Simulation summary

formula & space group & case & theory & remark & result \\
\hline
InGaS2 & R3m & -3% biaxial strain in the (0001) plane & r²SCAN+D3(BJ) & - & out-of-plane strain ε$_⊥$ for the (0001) orientation 1.796 % \\
Cu$_2$CdVS$_2$Se$_2$ & Fmm2, No. 42 & - & DFT (PBEsol) & - & lowest Γ-point phonon frequency excluding acoustic modes (imaginary reported as negative) 50.46 cm⁻¹ \\
aluminum orthoniobate & Pnc2, No. 30 & uniaxial [100] strain of +1.6% & hybrid DFT (HSE06) & without LO-TO splitting & maximum zone-center phonon frequency (no LO-TO splitting) 892 cm⁻¹ \\
zinc monoxide & - & shear strain of +2.25% between the [0001] and [1$\bar{1}$00] directions & DFT (r2SCAN) & - & E(ε) − E(0) 0.737 meV/atom; σ$_{shear}$ 0.872 GPa \\
LaIn & Cmcm, No. 63 & - & hybrid DFT (HSE06) & without LO-TO splitting & maximum zone-center phonon frequency (no LO-TO splitting) 147 cm⁻¹ \\
In6Sb3Te2Se & C2/m & - & hybrid DFT (HSE06) & - & average DOS within approximately ±0.4 eV of the Fermi level 0.290 states/eV per atom \\
distrontium copper trioxide & Immm, No. 71 & uniaxial [001] strain of -1% & DFT (r2SCAN) & - & lowest Γ-point phonon frequency excluding acoustic modes (imaginary reported as negative) 121.8 cm⁻¹ \\
Pt5AlSn & P4/mmm & - & DFT (PBEsol) & without LO-TO splitting & maximum zone-center phonon frequency (no LO-TO splitting) 240 cm⁻¹ \\
V$_2$Ir$_3$Mg & P4/mmm, No. 123 & - & SevenNet-l3i5 (machine-learned potential) & - & elastic tensor component C$_{44}$ 106.6 GPa; Poisson's ratio (Voigt–Reuss–Hill average) 0.331; polycrystalline P-wave velocity 4.827 km/s; v$_t$ (polycrystal) 2.425 km/s; θ$_D$^el 331.1 K \\
Ru2CuAl & I4/mmm & on the lattice of Pt2CuAl & r²SCAN+rVV10 & - & average DOS within approximately ±0.2 eV of the Fermi level 1.427 states/eV per atom; average v$_F$ 3.110 10⁵ m/s \\
HfNbRuZn & I4/mmm, No. 139 & shear strain of +2.25% between the [001] and [110] directions & DFT (PBEsol) & - & lowest Γ-point phonon frequency excluding acoustic modes (imaginary reported as negative) 95.76 cm⁻¹ \\
Cs2AsOF5 & I4mm & - & DFT (PBEsol) & doubtful & hole eff. mass (directional harmonic avg.) 3.275 mₑ \\